Computed values

r²SCAN+rVV10 run on Y2VTe5 (space group #2) (remark: the magnetic order is undecided) finished: largest atomic moment = 2.05 μB, magnetisation = 0.10 T, size of the spin polarisation at Fermi level = 38 %
r²SCAN+rVV10 run on BiNbSe4 (space group #13) finished: volume = 27.1 Å³ per atom
DFT (r2SCAN) run on GaSi2 (space group #2) finished: magnetic moment = 0.00 μB per atom
DFT (r2SCAN) run on MnAl2Si (space group P63/mmc) finished: magnetic moment = 0.00 μB per atom
r²SCAN+U run on MnFe3In3GaO12 (space group #63) finished: bulk modulus = 192 GPa
DFT (r2SCAN) run on InAl2BS6 (space group #144) finished: density = 3.02 g/cm³, energy above competing phases = 45 meV/atom, cohesive energy = 4.25 eV/atom
r²SCAN+U run on CuNi2CrO6 (space group R-3m) finished: formation energy = -1.07 eV per atom
hybrid DFT (HSE06) run on Ba4Fe5Ga3O16 (space group #1) finished: magnetic moment = 0.18 μB per atom
DFT (r2SCAN) run on MgScN (space group #156) finished: magnetic moment = 0.04 μB per atom
DFT (r2SCAN) run on Rh4PtZn4Ge (space group #166) finished: formation energy = -0.58 eV per atom
r²SCAN+U+rVV10 run on CrVF8 (space group #12) finished: density = 3.04 g/cm³, energy above competing phases = 15 meV/atom
DFT (PBEsol) run on Co2Pd3CuZn6 (space group #164), (0001) face finished: surface energy = 1.54 J/m²